Calculated properties

When CdMgSSe (Cm) is calculated with r²SCAN+D3(BJ)-ATM (remark: doubtful), the hole conductivity effective mass (directional harmonic mean) is 0.642 m_0. We ran DFT-PBEsol on Hf$_{2}$AlN (No. 71) and found that its formation energy is -0.77 eV atom⁻¹. When TiSiC$_{2}$ (No. 8) is calculated with DFT-PBEsol (remark: doubtful), the average electronic part of the relative permittivity is 12.99 and the n$_{avg}$ (long-wavelength limit, mean over directions) is 3.604. We ran DFT-r2SCAN on In$_{2}$GaAl$_{3}$P$_{6}$ (No. 156) and found that its calculated energy gap is 1.55 eV. When LiYAuTl (No. 216) is calculated with DFT-r2SCAN, the formation energy is -0.59 eV atom⁻¹. We ran HISS on Ga$_{3}$AlAs$_{4}$ (No. 38) and found that its calculated energy gap is 2.04 eV. Experiment gives Ga0.75Al0.25As (alloy, F-43m) a band gap of 1.81 eV (film, 300 K, direct, reflectivity). We ran DFT-PBEsol on Nb3In (P4/mmm) (remark: doubtful) and found that its density of states within about 0.2 eV of the Fermi energy is 0.642 states/eV per atom and its mean Fermi velocity ⟨v$_{F}$⟩ is 3.093 10⁵ m/s. We ran DFT-r2SCAN on GaAlO$_{3}$ (No. 11) and found that its lowest zone-centre optic mode frequency (negative when imaginary) is 113.7 cm-1.